DFT results

crystal & theory & remark & enthalpy of the singlet transition state relative to the separated reactants at 298 K [kJ/mol] \\
\hline
gas-phase protolysis MoCp2Cl2 + HI → MoCp2ClI + HCl & ωB97M-V//ωB97X-D3(BJ) & this method missed its lab check on activation energies; spin-contaminated & 69.3 \\
gas-phase reaction between Sn(CH$_3$)$_4$ and GeH$_2$ yielding the insertion product Sn(GeH$_2$CH$_3$)(CH$_3$)$_3$ & PBE0-D3(BJ)//ωB97X-D3(BJ) & the same calculation in ωB97M-V missed its lab check on activation energies & -8.3 \\